Computed values

crystal, symmetry, case, method, remark, result
wurtzite AlN, P63mc, "O on N's site, net spin 0 μB at charge +1 and 1 μB at charge 0", DD-r²SCAN, one charge is never the lowest (negative U); such values missed their lab check, "reorganization energy in charge state +1, from the optimized geometry of charge state 0 1.72 eV; Huang-Rhys parameter for charge state +1, from the relaxed geometry of charge state 0 28; effective phonon energy ħΩ in charge state +1, along the +1/0 configuration coordinate 57 meV; effective phonon energy ħΩ in charge state 0, along the +1/0 configuration coordinate 55 meV; PL band width W(0 K) for hole capture by the 0 state 0.79 eV"
c-Si, -, "Bi–Bi complex (Bi_Si–Bi_Si), spin magnetic moments of 1 and 0 μB in charge states +1 and 0, respectively", HISS, one charge is never the lowest (negative U); it has rearranged away from the named sites; the pair isn't bound at some charges; from an extrapolated curve; such values missed their lab check, "reorganization energy in charge state 0, from the optimized geometry of charge state +1 0.36 eV"
β-Si₃N₄, -, "P–O complex (P_Si–Oᵢ), spin magnetic moments of 1 and 0 μB in charge states -2 and -3, respectively, metastable in charge state -3", HSE06, one charge is never the lowest (negative U); such values missed their lab check, "reorganization energy in charge state -2, from the optimized geometry of charge state -3 1.58 eV; reorganization energy in charge state -3, from the optimized geometry of charge state -2 2.36 eV"
β-Ga₂O₃, -, "H–O complex (Hᵢ–Oᵢ), spin magnetic moments of 1 and 0 μB in charge states +2 and +1, respectively", HISS, the pair isn't bound at some charges; such values missed their lab check, "reorganization energy in charge state +2, from the optimized geometry of charge state +1 1.65 eV; Huang-Rhys parameter for charge state +2, from the relaxed geometry of charge state +1 46; effective phonon energy ħΩ in charge state +2, along the +2/+1 configuration coordinate 32 meV; reorganization energy in charge state +1, from the optimized geometry of charge state +2 1.89 eV; Huang-Rhys parameter for charge state +1, from the relaxed geometry of charge state +2 42; effective phonon energy ħΩ in charge state +1, along the +2/+1 configuration coordinate 41 meV"
4H-SiC, -, "P–P complex (P_C–P_Si), hk pair with h on the C sublattice and k on the Si sublattice, net magnetic moment 0 μB when the charge is +2 and 1 μB when it is +1", HISS, one charge is never the lowest (negative U); the pair isn't bound at some charges; such values missed their lab check, "reorganization energy in charge state +2, from the optimized geometry of charge state +1 0.85 eV; Huang-Rhys parameter for charge state +2, from the relaxed geometry of charge state +1 14; effective phonon energy ħΩ in charge state +2, along the +2/+1 configuration coordinate 56 meV; effective phonon energy ħΩ in charge state +1, along the +2/+1 configuration coordinate 46 meV; PL band width W(0 K) for hole capture by the +1 state 0.56 eV"
monoclinic ZrO2, P21/c, "Mn on Zr's site, net spin 4 μB at charge +1 and 3 μB at charge 0", HISS, the spin is unsure; such values missed their lab check, "reorganization energy in charge state +1, from the optimized geometry of charge state 0 1.32 eV; Huang-Rhys parameter for charge state +1, from the relaxed geometry of charge state 0 35; effective phonon energy ħΩ in charge state +1, along the +1/0 configuration coordinate 33 meV; reorganization energy in charge state 0, from the optimized geometry of charge state +1 1.32 eV; Huang-Rhys parameter for charge state 0, from the relaxed geometry of charge state +1 35; effective phonon energy ħΩ in charge state 0, along the +1/0 configuration coordinate 33 meV"
wurtzite ZnO, P63mc, "P on O's site, net spin 0 μB at charge +3 and 1 μB at charge +2, in a metastable form at charge +3", r2SCAN, the same atoms are lower as another defect; it has rearranged away from the named sites; one charge is never the lowest (negative U); from an extrapolated curve; such values missed their lab check, "reorganization energy in charge state +3, from the optimized geometry of charge state +2 1.99 eV; reorganization energy in charge state +2, from the optimized geometry of charge state +3 1.45 eV"
zinc-blende GeSi, F-43m, Au on Si's site, r²SCAN with HSE06 band edges, "unreliable, as a larger cell changes the relaxation energy greatly", reorganisation energy λ for hole capture by a centre of charge -1 0.15 eV
wurtzite GaN, -, "Mn–S complex (Mn_Ga–S_N), spin magnetic moments of 4 and 5 μB in charge states +1 and 0, respectively, metastable in charge state +1", r2SCAN, such values missed their lab check, "reorganization energy in charge state +1, from the optimized geometry of charge state 0 0.57 eV; Huang-Rhys parameter for charge state +1, from the relaxed geometry of charge state 0 12; effective phonon energy ħΩ in charge state +1, along the +1/0 configuration coordinate 42 meV; reorganization energy in charge state 0, from the optimized geometry of charge state +1 0.64 eV; Huang-Rhys parameter for charge state 0, from the relaxed geometry of charge state +1 13; effective phonon energy ħΩ in charge state 0, along the +1/0 configuration coordinate 42 meV"
low quartz (SiO₂), -, "C–Li complex (C_O–Liᵢ), spin magnetic moments of 2 and 1 μB in charge states +1 and 0, respectively, metastable in charge state +1", DD-r²SCAN, the pair isn't bound at some charges; such values missed their lab check, "reorganization energy in charge state +1, from the optimized geometry of charge state 0 1.52 eV; Huang-Rhys parameter for charge state +1, from the relaxed geometry of charge state 0 27; effective phonon energy ħΩ in charge state +1, along the +1/0 configuration coordinate 49 meV; reorganization energy in charge state 0, from the optimized geometry of charge state +1 1.60 eV; Huang-Rhys parameter for charge state 0, from the relaxed geometry of charge state +1 25; effective phonon energy ħΩ in charge state 0, along the +1/0 configuration coordinate 56 meV"
antiferrodistortive TiSrO₃, -, "substitutional Co on the Ti site, spin magnetic moments of 3 and 4 μB in charge states 0 and -1, respectively, metastable in charge state 0", r2SCAN, a lower electronic state was found; the spin is unsure; depends on the cell's size; may include a distortion of the host itself; such values missed their lab check, "reorganization energy in charge state 0, from the optimized geometry of charge state -1 1.00 eV; Huang-Rhys parameter for charge state 0, from the relaxed geometry of charge state -1 22; effective phonon energy ħΩ in charge state 0, along the 0/-1 configuration coordinate 38 meV; reorganization energy in charge state -1, from the optimized geometry of charge state 0 1.13 eV; Huang-Rhys parameter for charge state -1, from the relaxed geometry of charge state 0 26; effective phonon energy ħΩ in charge state -1, along the 0/-1 configuration coordinate 36 meV"
HfZrO4, Pc, "Ta on Hf's site next to interstitial H, net spin 0 μB at charge 0 and 1 μB at charge -1, in a metastable form at charge -1", HISS, such values missed their lab check, "reorganization energy in charge state 0, from the optimized geometry of charge state -1 0.98 eV; Huang-Rhys parameter for charge state 0, from the relaxed geometry of charge state -1 17; effective phonon energy ħΩ in charge state 0, along the 0/-1 configuration coordinate 52 meV; reorganization energy in charge state -1, from the optimized geometry of charge state 0 0.96 eV; Huang-Rhys parameter for charge state -1, from the relaxed geometry of charge state 0 17; effective phonon energy ħΩ in charge state -1, along the 0/-1 configuration coordinate 50 meV"
monoclinic HfO₂, P2₁/c, "W–vacancy complex (W_Hf–Va_O), O site with Hf coordination number 3 and average bond distance 2.08 Å, supercell moment 1 μB for charge +3, 2 μB for charge +2", DD-r²SCAN, the spin is unsure; the pair isn't bound at some charges; such values missed their lab check, "reorganization energy in charge state +3, from the optimized geometry of charge state +2 1.10 eV; Huang-Rhys parameter for charge state +3, from the relaxed geometry of charge state +2 24; effective phonon energy ħΩ in charge state +3, along the +3/+2 configuration coordinate 39 meV; reorganization energy in charge state +2, from the optimized geometry of charge state +3 1.10 eV; Huang-Rhys parameter for charge state +2, from the relaxed geometry of charge state +3 25; effective phonon energy ħΩ in charge state +2, along the +3/+2 configuration coordinate 38 meV"
zinc-blende InP, F-43m, "Ta on In's site, net spin 0 μB at charge +2 and 1 μB at charge +1", r2SCAN, such values missed their lab check, "reorganization energy in charge state +2, from the optimized geometry of charge state +1 0.13 eV; Huang-Rhys parameter for charge state +2, from the relaxed geometry of charge state +1 5.7; effective phonon energy ħΩ in charge state +2, along the +2/+1 configuration coordinate 20 meV; reorganization energy in charge state +1, from the optimized geometry of charge state +2 0.13 eV; Huang-Rhys parameter for charge state +1, from the relaxed geometry of charge state +2 5.6; effective phonon energy ħΩ in charge state +1, along the +2/+1 configuration coordinate 20 meV"
zincblende GaP, F4̄3m, "substitutional Rh on the Ga site, spin magnetic moments of 2 and 3 μB in charge states 0 and -1, respectively, metastable in charge state 0", DD-r²SCAN, such values missed their lab check, "reorganization energy in charge state 0, from the optimized geometry of charge state -1 0.17 eV; Huang-Rhys parameter for charge state 0, from the relaxed geometry of charge state -1 8.0; effective phonon energy ħΩ in charge state 0, along the 0/-1 configuration coordinate 19 meV; reorganization energy in charge state -1, from the optimized geometry of charge state 0 0.18 eV; Huang-Rhys parameter for charge state -1, from the relaxed geometry of charge state 0 8.2; effective phonon energy ħΩ in charge state -1, along the 0/-1 configuration coordinate 20 meV"
rocksalt MgO, -, "substitutional N on the O site, spin magnetic moments of 1 and 0 μB in charge states +4 and +3, respectively", HSE06, it has rearranged away from the named sites; an unsure charge correction; such values missed their lab check, "reorganization energy in charge state +4, from the optimized geometry of charge state +3 1.56 eV; Huang-Rhys parameter for charge state +4, from the relaxed geometry of charge state +3 21; effective phonon energy ħΩ in charge state +4, along the +4/+3 configuration coordinate 70 meV; reorganization energy in charge state +3, from the optimized geometry of charge state +4 1.67 eV; Huang-Rhys parameter for charge state +3, from the relaxed geometry of charge state +4 24; effective phonon energy ħΩ in charge state +3, along the +4/+3 configuration coordinate 64 meV"